Computed values

## H-H bond scission in adsorbed H₂ to give 2 H* on Mo(110) precovered by 10.7 F nm⁻², A = 1.12 nm²
RPBE//rev-vdW-DF2 results
remark: an adsorbed state may be short-lived; the layer has a lower arrangement that the search missed
activation barrier relative to the adsorbed reactant: 0.37 eV